Simulation summary

When tetragonal AgRh8 in I4/mmm, #139 (fixed Pt8Ag cell) is calculated with optPBE-vdW, the density of states within about 0.2 eV of the Fermi level is 1.753 states/eV per atom.
When tetragonal Al2ZnTa in P4/mmm, #123 is calculated with PBEsol, the density of states within about 0.2 eV of the Fermi level is 0.453 states/eV per atom and the mean Fermi velocity is 5.874 10⁵ m/s.
We ran r²SCAN on tetragonal Ti2Sr2Sb2OF2 in I4/mmm, #139 (under biaxial strain of +2.25% in the (001) plane) and found that its density of states within about 0.2 eV of the Fermi level is 0.411 states/eV per atom, its energy relative to the unstrained cell is 9.588 meV/atom and its mean in-plane stress, positive in tension is 3.451 GPa.
When hexagonal In2Ir3Sr in P6/mmm, #191 is calculated with r²SCAN, the density of states within about 0.2 eV of the Fermi level is 0.561 states/eV per atom.
We ran HSE06 on tetragonal Au3Li2Er in P4/mmm, #123 (fixed LaLi2Au3 cell) (remark: doubtful: the run may have ended in a false, metastable or unconverged electronic or spin state) and found that its density of states within about 0.2 eV of the Fermi level is 0.495 states/eV per atom, its spin polarisation near the Fermi level is -49.46 % and its largest spin moment on one atom is 2.348 μB.
When rhombohedral Al2CoTi2 in R3m, #160 is calculated with PBEsol, the density of states within about 0.2 eV of the Fermi level is 0.933 states/eV per atom, the spin polarisation near the Fermi level is -7.52 % and the largest spin moment on one atom is 0.461 μB.
We ran PBEsol on tetragonal Ga2Au2Sr in P4/nmm, #129 (pressure: 3 GPa) and found that its density of states within about 0.2 eV of the Fermi level is 0.428 states/eV per atom.
We ran optPBE-vdW on orthorhombic V2NbP in Cmcm, #63 and found that its density of states within about 0.2 eV of the Fermi level is 0.615 states/eV per atom.
We ran r2SCAN-L on trigonal Sn2In7 in P-31m, #162 and found that its density of states within about 0.2 eV of the Fermi level is 0.561 states/eV per atom.
We ran TM on tetragonal Ca3Sr2Ba in P4/mmm, #123 and found that its density of states within about 0.2 eV of the Fermi level is 1.547 states/eV per atom.
When tetragonal ScLaSi in I4/mmm, #139 is calculated with BEEF-vdW, the density of states within about 0.2 eV of the Fermi level is 1.302 states/eV per atom.
When ScNiBi2 in P4/nmm (at 0.5 GPa) is calculated with mBEEF, the density of states within about 0.2 eV of the Fermi level is 0.572 states/eV per atom.
When rhombohedral In3Ga2P2Bi3 in R3m, #160 (fixed In3Ga2P2Sb3 cell) is calculated with PBEsol, the density of states within about 0.2 eV of the Fermi level is 0.143 states/eV per atom.
We ran PBEsol on Ta3TiC2Pb2 in P3m1 (on the lattice of Ta3TiC2Ge2) and found that its density of states within about 0.2 eV of the Fermi level is 0.342 states/eV per atom, its shear modulus (Hill average) is 139.7 GPa, its Young's modulus (Hill average) is 365.6 GPa, its elastic constant C11 is 445.6 GPa, its elastic constant C12 is 223.1 GPa and its elastic constant C13 is 259.8 GPa.
We ran HSE12s+SOC on orthorhombic Co2Hf2SiGe3 in Amm2, #38 and found that its density of states within about 0.2 eV of the Fermi level is 0.319 states/eV per atom.
We ran HSE06 on tetragonal PbCdP2 in P-4m2, #115 and found that its density of states within about 0.2 eV of the Fermi level is 0.025 states/eV per atom.